DFT results

When BaInGa₂Sn (space group Imm2) is calculated with r2SCAN meta-GGA, the interband ε_2 at 0.5 eV is 51, the interband ε_2 at 0.75 eV is 39, the interband ε_2 at 1 eV is 26, the interband ε_2 at 1.25 eV is 26, the interband ε_2 at 1.5 eV is 25 and the interband ε_2 at 2 eV is 28. We ran r2SCAN meta-GGA on GdYF6 (space group P-6) and found that its total magnetic moment per atom is 0.9 Bohr magnetons per atom. When Li₃Pm₂DyTe₆ (space group C2/m) is calculated with r2SCAN+rVV10 shifted to the HSE06 gap (remark: 4f levels left out), the theoretical absorption onset relative to the band gap is 1.27 eV, the E_onset (direct absorption, α = 10/μm) is 2.73 eV, the α at 589 nm (direct transitions only) is 0.00 per μm and the theoretical maximum power conversion efficiency of a 0.5 μm thick solar cell from direct absorption is 5.0 %. When Y₅Sc₄ (space group P6₃/mcm) is calculated with r2SCAN meta-GGA, the per-atom electron population of the occupied Y(4d) states is 2.2, the E_F-referenced center of mass of the occupied Y 4d partial DOS is -0.89 eV, the per-atom electron population of the occupied Sc(3d) states is 1.7 and the E_F-referenced center of mass of the occupied Sc 3d partial DOS is -0.74 eV. When Ca₄RhAg₂ (space group R3̄m) is calculated with r2SCAN meta-GGA, the R(450 nm) is 66 %, the R(550 nm) is 65 %, the R(633 nm) is 65 % and the R(650 nm) is 65 %. We ran r2SCAN meta-GGA on BaY₂Ag₃ (space group P4/mmm) and found that its spectral width of the indefinite-permittivity range is 0.00 eV and its average interband ε₂ between 800 and 2500 nm is 28. We ran r2SCAN meta-GGA on C₆H₈CaO₇ (space group C2/m) and found that its E_g (r2SCAN, no SOC) is 1.58 eV. We ran r2SCAN+rVV10 on Y₅BiSe₄ (space group C2/m) and found that its mean Bader atomic volume of yttrium is 16.4 Å3, its mean Bader atomic volume of bismuth is 40.3 Å3 and its mean Bader atomic volume of selenium is 32.1 Å3. When Ag2As2O7 (space group C2/m) is calculated with r2SCAN meta-GGA, the effective electron mass in the b direction is 0.52 m0, the electron eff. mass (3° off the (100) normal) is 5.2 m0 and the electron m* at 3° relative to the c axis is 9.6 m0. When Bi₂GeS₄ (space group Pnma) is calculated with r2SCAN+rVV10, the electron DOS mass m_de is 0.53 m0, the effective conduction band density of states (300 K) is 9.6e+18 cm⁻³, the spacing of the two lowest CBs is 0.00 eV, the effective mass of a hole (m*_h) is 1.0 m0, the m*_DOS,h is 1.6 m0 and the N_V (300 K) is 5.2e+19 cm⁻³. We ran r2SCAN+rVV10 on AgIrI₄ (space group C2/m) and found that its in-plane conduction-band effective mass is 0.76 m0, its electron DOS mass m_de is 4.3 m0, its effective conduction band density of states (300 K) is 2.2e+20 cm⁻³, its spacing of the two lowest CBs is 0.32 eV, its effective mass of a hole (m*_h) is 0.71 m0 and its in-plane m_h* is 0.55 m0. We ran r2SCAN+rVV10 on K₂BaNp₂S₇ (space group I4/mmm) and found that its E_above_hull is 133 meV atom⁻¹, its atomization energy per atom is 4.61 eV/atom and its density is 4.39 g/cm3. When Na₂U(PO₄)₂ (space group P3̄) is calculated with r2SCAN+U, the total magnetic moment per atom is 0.2 Bohr magnetons per atom. When AcCCl (space group C2/m) is calculated with r2SCAN+rVV10, the ΔE_f is -1.5 eV/atom. When ZrAgZn (space group P6̄m2) is calculated with r2SCAN meta-GGA, the spectral width of the indefinite-permittivity range is 0.00 eV and the average interband ε₂ between 800 and 2500 nm is 37. We ran r2SCAN+rVV10 on ordered SrTe₀.₈S₀.₂ (space group I4/mmm) and found that its ΔE_f is -2.1 eV/atom. When TiCoNiRh (space group Pmmm) is calculated with r2SCAN meta-GGA, the interband ε_2 at 3 eV is 25 and the interband ε_2 at 5 eV is 8.1. We ran r2SCAN meta-GGA on AuSc6S4 (space group Cmcm) (remark: metallic, and in good metals electrons carry most of the heat) and found that its ratio of bulk to shear moduli (K/G) is 1.85, its longitudinal elastic wave velocity (v_l) is 6.01 km s⁻¹, its transverse sound velocity is 3.37 km s⁻¹, its Debye velocity is 3.75 km s⁻¹, its T_Debye is 419 K and its glass limit of κ_lat is 1.0 W/m·K. When Sr₂Au₃Sb (space group Fmmm) is calculated with r2SCAN meta-GGA, the real part of the dielectric constant at a wavelength of 633 nm is -2.8 and the imaginary part of the dielectric function at 633 nm is 15. When ordered Ba₀.₁₂₅Ca₀.₈₇₅ (space group Fm3̄m) is calculated with r2SCAN meta-GGA, the total magnetic moment per atom is 0.0 Bohr magnetons per atom. When Ba₂IClF₂ (space group P4mm) is calculated with r2SCAN+rVV10, the electron mass m* in the basal (ab) plane is 0.41 m0 and the electron m* (∥ c) is 1.1 m0. When RbK₃Zn₂Pb₂ (space group Pm) is calculated with r2SCAN meta-GGA, the V/N is 37 Å³/atom. When Ta₃Nb₂W₃ (space group Immm) is calculated with r2SCAN meta-GGA, the real part of the dielectric constant at a wavelength of 633 nm is -1.7 and the imaginary part of the dielectric function at 633 nm is 22. When AgTa₂S₄ (space group P3̄m1) is calculated with r2SCAN+rVV10, the bare Drude plasma energy is 2.71 eV, the lowest unscreened intraband plasma energy over electric-field directions is 0.50 eV, the lowest plasmon excitation energy is 0.96 eV, the width of the transparency window above the plasmon is 0.14 eV, the solar absorptance α_s (opaque) is 68 % and the fraction of daylight transmitted by a 10-nm-thick film is 55 %. We ran r2SCAN meta-GGA on Prussian blue analogue CsMnCr(CN)₆ and found that its E_above_hull is 244 meV atom⁻¹, its atomization energy per atom is 5.51 eV/atom and its density is 2.09 g/cm3. We ran r2SCAN+rVV10 on Cs₃LiPu₂Se₆ (space group C2/m) and found that its N_V (300 K) is 4.8e+20 cm⁻³, its spacing between the uppermost valence band and the next one of like spin is 0.00 eV and its energy offset to the valence-band maximum of the other spin channel is 0.54 eV. We ran r2SCAN+U on MnGa₂MoO₈ (space group Cmmm) and found that its first-neighbor distance r(Mn–O) is 1.88 Å, its first-neighbor distance r(Ga–O) is 1.91 Å and its first-neighbor distance r(Mo–O) is 1.91 Å. We ran r2SCAN+U on Cs(UO₂)₂(C₂O₄)₂(OH)·H₂O (space group P2₁/m) and found that its first-neighbor distance r(H–O) is 0.97 Å, its first-neighbor distance r(C–O) is 1.25 Å, its first-neighbor distance r(U–O) is 1.77 Å and its first-neighbor distance r(Cs–O) is 3.10 Å. When Mn₂RhN (space group R3m) is calculated with r2SCAN meta-GGA, the total magnetic moment per atom is 0.0 Bohr magnetons per atom. We ran r2SCAN meta-GGA on Zr₅GeSb₂ (space group I4/mcm) and found that its zirconium 4d density of states at the Fermi energy per eV per zirconium atom is 0.81, its germanium 4s density of states at the Fermi energy per eV per germanium atom is 0.006, its germanium 4p density of states at the Fermi energy per eV per germanium atom is 0.10, its antimony 5s density of states at the Fermi energy per eV per antimony atom is 0.008 and its antimony 5p density of states at the Fermi energy per eV per antimony atom is 0.080. We ran r2SCAN meta-GGA on Ta₃Mo₂Au (space group P4/mmm) and found that its absorption cross section per particle volume (C_abs/V) for a small sphere immersed in water, 400 to 700 nm is 11 μm²/μm³ and its absorption cross section per particle volume (C_abs/V) for a small sphere immersed in water, 700 to 1350 nm is 4.0 μm²/μm³. We ran r2SCAN meta-GGA on CaNiIrSi₂ (space group I4̄m2) and found that its total magnetic moment per atom is 0.0 Bohr magnetons per atom.